DFT results

CCSD(T)//PBE0-D3(BJ) predicts that the gas-phase reaction WOF4 → WOF3 + F has a bond dissociation energy at 298 K (as an enthalpy) of 538.3 kJ mol⁻¹.

r2SCAN+rVV10 predicts that orthorhombic antipolar Hf₀.₅Zr₀.₅O₂ (space group No. 61, Pbca) containing aluminum on 6.25% of its cation sites and charge-balancing oxygen vacancies on 1.56% of its O sites (clamped to the polar phase's (111) plane at 0% biaxial strain, in its own lowest orientation, one quasi-random Hf15Zr15Al2O63 cell) has an ECN(Al) of 4.9, a mean bond length around Al of 1.907 angstrom, an ECN(Hf) of 6.8, a mean bond length around Hf of 2.131 angstrom, an ECN(Zr) of 6.6 and a mean bond length around Zr of 2.140 angstrom.

HSE06 gives YZnGe (yttrium zinc germanide) (P6₃/mmc) (r2SCAN structure) a ρ₀λ product along a (constant mean free path approximation) of 35.8 ×10⁻¹⁶ Ω m², a resistivity–mean free path product for transport along c, constant-λ approximation of 56.7 ×10⁻¹⁶ Ω m² and a ρλ product (constant mean free path, from the direction-averaged conductivity) of 40.8 ×10⁻¹⁶ Ω m².

LAK on r2SCAN geometries gives a Zn atom (neighbours O at 1.95, 2.03, 2.04, 2.09 and 2.30 Å; nearest metal Zn at 2.76 Å; 5.06 Å from the defect) at an O vacancy holding one H (charge 0; as H on metal; the missing O was bonded to 1 In, 1 Ga and 1 Zn; nearest metals Ga at 2.0 Å, In at 2.0 Å, Zn at 2.1 Å, Zn at 2.8 Å and Ga at 3.0 Å) in InGaZnO₄ (amorphous, quench rate = 3 K/ps) (remark: a learned potential made the glass; it may ionize in a larger cell; this form is never the stable one in HSE06) a s-orbital spin population in the atom's PAW sphere of 0.006 electrons, a p spin population ρp inside the atom's PAW sphere of 0.004 electrons and a d-projected spin population within the atomic PAW sphere of 0.001 electrons.

binary-encounter-Bethe (BEB) theory on Hartree-Fock orbitals with an ωB97M-V threshold predicts that gaseous ZrCl4(SMe2) (name: tetrachloro(dimethyl sulfide)zirconium) (remark: not checked against measurements; Hartree-Fock's electronic state may differ from DFT's) has an electron-impact total ionization cross section (TICS) at 70 eV of 24.3 Å², an electron-impact total ionization cross section (TICS) at 100 eV of 23.5 Å², an electron-impact total ionization cross section (TICS) at 200 eV of 18.4 Å², an electron-impact total ionization cross section (TICS) at 500 eV of 10.6 Å² and an electron-impact total ionization cross section (TICS) at 1000 eV of 6.39 Å².

r2SCAN+rVV10 predicts that the etch step (*O)SiCl3 + HF(g) → *OH + SiCl3F(g) (HF breaking the last Si-O back bond; once the site has reacted with 2 HCl) on amorphous SiO2 with 4.1 OH per nm² (at the Si that starts bonded to O at 1.61, Cl at 2.01, Cl at 2.03 and Cl at 2.04 Å, whose 1.61 Å bond breaks, 1.45 nm² cell) (remark: this method missed its lab check on barriers; one patch of a glass that a learned potential made; one site of one small amorphous model; the surface is metastable, as it has a lower form) has an activation barrier relative to the adsorbed reactants of 1.35 eV, an ETS (relative to separated reactants) of 0.70 eV and a reverse barrier height measured from the adsorbed product state of 1.13 eV.

ωB97M-V without VV10//ωB97X-D3(BJ) predicts that gaseous RuO2F2 (name: difluorodioxoruthenium) (remark: not checked against measurements) has an α_iso (static, electronic) of 6.45 Å³.

transition-state theory with Eckart tunneling on ωB97M-V//ωB97X-D3(BJ) predicts that the gas-phase abstraction SiHCl3 + H → SiCl3 + H2 has a log10 rate constant (cm3 molecule-1 s-1, 100 °C, high-P limit) of -12.6, a log10 rate constant (cm3 molecule-1 s-1, 200 °C, high-P limit) of -12.2, a log10 rate constant (cm3 molecule-1 s-1, 300 °C, high-P limit) of -11.8 and a log10 rate constant (cm3 molecule-1 s-1, 400 °C, high-P limit) of -11.5.

LDA gives perovskite SrTiO3 ((111) film clamped to the lattice of SrMoO3, space group P1, pseudocubic axes a ≤ b ≤ c) (remark: not checked against measurements; functionals give different space groups; the cell is polar, so this may be a frozen ferroelectric's response; omits the quantum motion that keeps real SrTiO3 non-polar) a P_ion (formal charges) of 12.3 μC/cm2.

r2SCAN with HSE06 band edges gives Sn on Li's site in ferroelectric LiTaO3 (R3c) (remark: a further charge may be stable) an upper limit of the stable charge-state range of 3 e and a lowest stable net charge of 1 e.

transition-state theory on r2SCAN+rVV10 with PBEsol's prefactor gives a single adsorbed Ru atom at a B step on Ru(0001) with a triangular microfacet and an ordered Ti in every third edge site (remark: this method missed its lab check on barriers; the adatom is metastable, as it's lower once it enters or rearranges the surface; the program warned about an electronic state; functionals disagree on its spin; the slab's magnetism may be an artefact; the added element's arrangement is assumed) a downhill hop rate across the step edge, per path, 25 °C of 7.6e-05 s⁻¹, a downhill hop rate across the step edge, per path, 100 °C of 0.16 s⁻¹, a downhill hop rate across the step edge, per path, 250 °C of 960 s⁻¹ and a downhill hop rate across the step edge, per path, 400 °C of 120000 s⁻¹.

r2SCAN predicts that a lattice Si atom given an initial recoil energy in Si (silicon) (Fd-3m) (bonded to 4 Si, 144-atom cell at 0 K, kicked along [-0.6 1 -0.49], 18° from pointing at a bonded neighbour, on a line that passes 0.7 Å from the Si atom 2.2 Å ahead, one trajectory after a recoil of 14.3 eV) (remark: not checked against measurements) has a trajectory's peak potential energy above that of the defect-free crystal of 11.73 eV.

ωB97M-V/SMD//B3LYP-D4 gives the fourth transition state in the aqueous cleavage of the Si-N bond of Si(NH2)2F-NHSiH3 (a cluster model of silicon nitride) by HF with acetic acid (3 further explicit waters, etchant at 1 mol/L, its parts already together, associative path; at this point: H transfer) a Wiberg bond index of the Si–N bond to the leaving group of 0.66, an IAO atomic charge at the Si centre of 1.85 e and an IAO-derived partial atomic charge on the N being displaced of -1.20 e.

r2SCAN+rVV10 predicts that polar orthorhombic (Pca21) ZrO2 with Ti on 6.25% of the cation sites ((111) film at +1% biaxial strain, one quasi-random Zr30Ti2O64 cell, uniform polarization reversal with the polar and spacer layers swapping roles) has an average volume per cation in the transition-state structure of 33.94 Å³ and a theoretical bandgap energy (at the transition state) of 3.65 eV.

rev-vdW-DF2//r2SCAN+rVV10 predicts that the etch step (*Ge)SiCl3 → *GeCl + SiCl2(g) (SiCl2 leaving; once the site has reacted with 2 Cl2) on Si0.5Ge0.5(100)-(2×1), with one Cl on each dimer atom (at the Si that starts bonded to Cl at 2.07, Cl at 2.07, Cl at 2.08, Cl at 2.69 and Ge at 2.55 Å, whose 2.07 Å bond breaks, whose 2.55 Å bond breaks, 1.22 nm² cell) (remark: not checked against measurements; includes the strain of a crowded layer; may include the relief of strain in an etched pit; one random arrangement of the alloy; other bonds change too) has a reaction energy (to the adsorbed products, before desorption) of 0.65 eV.

transition-state theory with Eckart tunneling on PBE0-D3(BJ)//ωB97X-D3(BJ) gives gas-phase ligand exchange between Co(CH₂CHCH₂)(CO)₃ and Zn(C₂H₅)₂ to form Co(C₂H₅)(CO)₃ and Zn(CH₂CHCH₂)(C₂H₅) (remark: not checked against measurements) a log10 rate constant (cm3 molecule-1 s-1, 100 °C, high-P limit) of -23.8, a log10 rate constant (cm3 molecule-1 s-1, 200 °C, high-P limit) of -22.2, a log10 rate constant (cm3 molecule-1 s-1, 300 °C, high-P limit) of -21.1 and a log10 rate constant (cm3 molecule-1 s-1, 400 °C, high-P limit) of -20.4.